DFT results

[PBEsol ΔSCF on r²SCAN+rVV10 geometries] adsorbate-free Ta(110), C atom (in C2H5Zn; bonded to 3 H and C) of reacted ZnEt2 (split into C2H5Zn (on Ta) and C2H5 (on Ta)), adsorbate coverage of 0.81 per nm² (remark: not checked against measurements; other products may be lower; a charge-transfer final state, so the main line may lie higher): C 1s core-level shift vs. C bonded to 3 H and C in gaseous DEZ (adsorbate-free surface work function added) = -1.15 eV